Simulation summary

formula & symmetry & method & result \\
\hline
RbLiCdO2 & C2/m & r2SCAN meta-GGA & mean electron effective mass 0.39 m_e \\
orthorhombic Ca$_{6}$Si$_{2}$Bi & Immm & r2SCAN meta-GGA & interband ε2 (0.5 eV) 11; interband ε2 (0.75 eV) 4.7; interband ε2 (1 eV) 10; interband ε2 (1.25 eV) 12; interband ε2 (1.5 eV) 15; interband ε2 (2 eV) 12 \\
La7ReCl12 & R-3 & r2SCAN+rVV10 shifted to the HSE06 gap & theoretical onset above band gap 0.01 eV; onset of direct absorption at 10 per μm 0.50 eV; direct absorption at 589 nm 11 per μm; efficiency of an ideal solar cell 0.5 μm thick by direct absorption 10.6 % \\
rhombohedral Ta$_{2}$Mn$_{3}$Os & R$\bar{3}$m & r2SCAN meta-GGA & resistivity times mean free path along worst axis 15.4 ×10⁻¹⁶ Ω m² \\
monoclinic BaAuSnTe$_{3}$ & P2$_{1}$/m & r2SCAN+rVV10 & plasma frequency 1.87 eV; rms Fermi velocity 3.64 ×10⁵ m/s; resistivity times mean free path 56.2 ×10⁻¹⁶ Ω m²; lowest plasma frequency 1.19 eV; highest plasma frequency 2.67 eV; resistivity times mean free path along best axis 31.2 ×10⁻¹⁶ Ω m² \\
orthorhombic Y$_{3}$ScSn$_{2}$C & Immm & r2SCAN meta-GGA & field gradient Vzz (Sc) -11.2 ×10²¹ V/m²; field gradient's asymmetry (Sc) 0.02; quadrupole coupling size (Sc) 59.5 MHz; highest NQR line (Sc) 12.7 MHz; field gradient Vzz (Sn) 4.93 ×10²¹ V/m²; field gradient's asymmetry (Sn) 0.60 \\
triclinic CaCu(CO$_{3}$)$_{2}$ & P$\bar{1}$ & r2SCAN meta-GGA & magnetisation 0.11 T \\
monoclinic ZrSn$_{2}$Cl$_{8}$ & C2/m & r2SCAN+rVV10 & hole density of states mass 2.4 m_e; effective density of valence states at 300 K 9.1e+19 per cm³; distance to the next valence band 0.36 eV \\